DFT results

When PtCoSi4 (space group P4/mmm) is calculated with DFT (PBEsol) (remark: doubtful: the cell and its end members may not have kept one structure), the mixing enthalpy with respect to Fm-3m CoSi2 and Fm-3m PtSi2 is -13.06 meV/atom.